First-principles data

When a Zn atom (with a share of the trapped electrons; neighbours O at 1.95 and 2.18 Å; H at 1.97 Å; nearest metal In at 2.61 Å; 1.47 Å from the defect) at an O vacancy holding one H (charge -1; as H on metal; the missing O was bonded to 1 In, 1 Ga and 1 Zn; nearest metals Zn at 1.5 Å, Ga at 1.9 Å, In at 2.2 Å, Zn at 2.7 Å and In at 3.1 Å) in low-density a-InGaZnO4 (ρ = 5.24 g/cm³) is calculated with DFT (r2SCAN) (remark: not checked against measurements; a learned potential made the glass; metals trap two of the electrons, and in HSE06 such forms are almost never as stable as charge +1; without the cell's charged background, about 0.2 eV higher per unit of positive charge; with the core hole its sign may differ), the Zn 1s XPS binding energy shift (initial-state approximation) referenced to the mean of all Zn sites in the defect-free film is 1.34 eV and the initial-state zinc 1s core-electron binding energy minus that of the same atom without the defect is 0.83 eV.